{"compound": "TlLaTe2", "space_group": "#166", "method": "G0W0 with spin-orbit coupling", "calculated band-gap energy [eV]": 1.61}
{"compound": "Cr3Ge", "space_group": "#223", "method": "DFT-r2SCAN", "highest magnetic moment on any atom [μB]": 2.05, "μ_0M_s [T]": 0.00, "absolute value of the spin polarization at E_F [%]": 0.0, "FM stabilisation energy against the most favourable competing order [meV per magnetic atom]": -74}
{"compound": "KMgAs", "space_group": "#194", "method": "r²SCAN, of the electrons alone, at long wavelengths", "optical birefringence": 0.291, "optical refractive index": 2.480}
{"compound": "NaAgCdSe2", "space_group": "#156", "method": "DFT-r2SCAN", "atomic volume [Å³ per atom]": 24.2}